DFT results

With RPBE//rev-vdW-DF2, we obtain for the surface reaction Mo(N(CH3)2)4(ads) → Mo(CH3NCH2)(N(CH3)2)3(ads) + H(ads) on Mo(321) at a preadsorbed O coverage of 10.8 nm⁻² (surface cell area 1.67 nm²) (remark: the layer rearranges into a higher form than its reference, and a lower one may exist) an energy barrier for the surface reaction from the adsorbed initial state of 0.72 eV, an apparent activation energy relative to the gas-phase reactant of 0.81 eV and a transition-state destabilisation relative to the clean surface, both energies referenced to the gas (positive = less stable) of 1.18 eV.
With RPBE//rev-vdW-DF2, we obtain for the dissociation of adsorbed Hf(NH2)F2 into adsorbed Hf(NH)F2 and H on the Hf/N-terminated HfN(100) surface (remark: the barrier may be too low, as DFT didn't follow the whole path) an energy barrier for the surface reaction from the adsorbed initial state of 0.85 eV.
With rev-vdW-DF2, we obtain for the dissociation of adsorbed CCHCC into adsorbed CCCC and H on the Al/Ru-terminated RuAl(110) surface (remark: this method missed its lab check) an energy barrier for the surface reaction from the adsorbed initial state of 1.10 eV.
With rev-vdW-DF2, we obtain for the reaction H2* → 2 H* on Al/Ir-terminated IrAl(110) precovered with 3.9 Al per nm² (1.02 nm² cell) (remark: this method missed its lab check on clean surfaces' barriers) an energy barrier for the surface reaction from the adsorbed initial state of 1.16 eV, a reverse barrier height, Eb,rev, from products at infinite separation on the surface of 2.33 eV and an apparent activation energy relative to the gas-phase reactant of 1.09 eV.